## LiBaBi intermetallic in P6_3/mmc, No. 194
DFT-PBEsol results
calculated minimum direct band gap: 0.582 eV